Crystal, Symmetry, System, Theory, Remark, Result
CoRu, -, "(001) film, about 12 Å thick", optB88-vdW, -, density of states within about 0.2 eV of the Fermi level 1.486 states/eV per atom; spin polarisation near the Fermi level -1.80 %; largest spin moment on one atom 1.190 μB
(0 1 0) SnGeO4 surface, No. 65, slab thickness = 10.0 Å, hybrid DFT (HSE06), -, computed smallest direct gap 2.290 eV
SnPb2Ge3, No. 119, -, PET-OMat-S (machine-learned potential), -, energy of formation 0.19 eV per atom
(1 0 0) TiBrCl surface, No. 129, slab thickness = 11.5 Å, DFT-PBE, -, net moment 0.67 μB per atom
MnTe, No. 194, "neutral C interstitial (C(i)), supercell of 32 atoms", DFT-PBEsol, not the ground state, density of states within about 0.4 eV of the Fermi level 0.897 states/eV per atom; spin polarisation near the Fermi level -32.81 %; net spin moment of the cell 56.83 μB
HfPt2S6, P-31m, "sheet, 1 layer", r2SCAN+D3(BJ), -, cleavage energy 0.32 J/m²
(1 1 0) chalcopyrite CuGaSe2 surface, No. 122, slab thickness = 7.8 Å, PET-OMAD-S (machine-learned potential), -, surface energy 0.39 J/m²
FeSbAs, No. 31, -, DFT-PBE, -, volume 18.1 Å³ per atom